Calculated properties

DFT-r2SCAN gives tetragonal intermetallic ZrRu₅Al₄ [P4/mmm] a mean interband ε2 from 800 to 2500 nm of 18.

DFT-r2SCAN predicts that orthorhombic Zr₃NiPt₂ZnGa₂ [Amm2] has a mean interband ε2 from 800 to 2500 nm of 26.

DFT-r2SCAN gives rhombohedral intermetallic RhIrPt₂ [R3m] a mean interband ε2 from 800 to 2500 nm of 88.

DFT-r2SCAN gives Ca2YHfP4 [P2/m] a mean interband ε2 from 800 to 2500 nm of 12.

DFT-r2SCAN predicts that trigonal scandium titanium tin nitride ScTi₃Sn₂N₂ [P3m1] has a mean interband ε2 from 800 to 2500 nm of 30.

DFT-r2SCAN gives orthorhombic intermetallic NbCu₃ [Pmmn] a mean interband ε2 from 800 to 2500 nm of 34.

DFT-r2SCAN gives orthorhombic intermetallic Ta₃Ru₄Zn [Pmmm] a mean interband ε2 from 800 to 2500 nm of 26.

DFT-r2SCAN gives orthorhombic intermetallic Mg₅WIr₆ [Immm] a mean interband ε2 from 800 to 2500 nm of 26.

r²SCAN+rVV10 predicts that Sr2SnN [Cmcm] has a mean interband ε2 from 800 to 2500 nm of 7.5.

DFT-r2SCAN gives tetragonal intermetallic Pd₂Pt₃Ag [P4/mmm] a mean interband ε2 from 800 to 2500 nm of 57.

DFT-r2SCAN gives hexagonal intermetallic Ta₆CoAl₂ [P-62m] a mean interband ε2 from 800 to 2500 nm of 35.

DFT-r2SCAN predicts that orthorhombic lanthanum copper germanide La₃Cu₄Ge₄ [Immm] has a mean interband ε2 from 800 to 2500 nm of 26.

DFT-r2SCAN gives V2CrNi [P4/mmm] a mean interband ε2 from 800 to 2500 nm of 45.

DFT-r2SCAN predicts that monoclinic tantalum vanadium sulfide TaVS [P2₁/c] has a mean interband ε2 from 800 to 2500 nm of 40.

DFT-r2SCAN gives monoclinic intermetallic Mo₂Ga₂Al₇ [C2/m] a mean interband ε2 from 800 to 2500 nm of 21.

DFT-r2SCAN gives Ba2In3Ge [Cm] a mean interband ε2 from 800 to 2500 nm of 22.